DFT results

- chalcopyrite AgAlSe$_{2}$ [I-42d, tetragonal]: optB86b-vdW E$_{f}$ -0.6 eV per atom